First-principles data

Ge4S2SeTe (Pm), +1% biaxial strain in the (001) plane
functional: rev-vdW-DF2
cell parameter a: 4.495 Å
lattice parameter b: 3.905 Å
lattice parameter c: 10.90 Å
crystallographic density D$_x$: 4.874 g/cm^3
mean NN distance: 2.509 Å
minimum distance from Ge to its nearest neighbors: 2.411 Å